Calculated properties

Within r2SCAN+rVV10, the reaction [C7H5O2]* + Ru(tmm)(CO)3 → [C7H5O2]Ru(tmm)(CO)2* + CO (Ru(tmm)(CO)3 = tricarbonyl(trimethylenemethane)ruthenium) at a full inhibitor layer of benzoic acid (bound by PhCOOH + OH* → C7H5O2* + H2O; 0.7 per nm²) on methylated amorphous SiO2 (a model of SiOCH), with 2.8 Si-CH3 and 1.4 OH per nm² (1.45 nm² cell) (remark: an unconfirmed saddle; one patch of a glass that a learned potential made; the slab may have a lower form) is found to have a reacting Ru···O separation at the transition state of 2.66 Å and a reacting Ru···C separation at the transition state of 2.83 Å.
Within r2SCAN+rVV10, the reaction Ru(tmm)(CO)3 → Ru(tmm)(CO)2* + CO (Ru(tmm)(CO)3 = tricarbonyl(trimethylenemethane)ruthenium) at a full inhibitor layer of (dimethylamino)trimethylsilane (bound by SiMe3(NMe2) + H* → SiC3H9* + C2H7N; 2.0 per nm²) on beta-Si3N4 (0001) with 6.0 OH and 6.0 NH groups per nm² (1.50 nm² supercell) (remark: an unconfirmed saddle; the slab has a lower form) is found to have a reacting Ru···O separation at the transition state of 2.75 Å and a reacting Ru···C separation at the transition state of 3.30 Å.
Within r2SCAN+rVV10, the reaction [C4H7O]* + Ru(chd)(CO)3 → [C4H7O]Ru(chd)(CO)2* + CO (Ru(chd)(CO)3 = tricarbonyl(1,3-cyclohexadiene)ruthenium) at a full inhibitor layer of butanal (bound by butanal → C4H7O* + ½ H2; 3.8 per nm²), less one molecule per cell, on bare Ru(0001) (1.57 nm² cell) is found to have a reacting Ru···O separation at the transition state of 3.21 Å and a reacting Ru···C separation at the transition state of 2.92 Å.